Task: estimate the r2SCAN on HSE06 geometries result for Li_Ga-As_N in gallium nitride (GaN) (charge +1, spin 1/2, about C1 symmetry, nucleus: Ga with 3 N at 1.91 to 1.94 Å and 1 As at 2.46 Å, 2.46 Å from the atom with the most spin) (remark: a lower, rearranged state exists; the isotropic part lacks core polarization; in a test radical the isotropic part was over 25% off the all-electron value).
Answer: isotropic ⁶⁹Ga hyperfine coupling a 36.9 MHz and axial ⁶⁹Ga hyperfine coupling b (A∥ = a + 2b) 16.0 MHz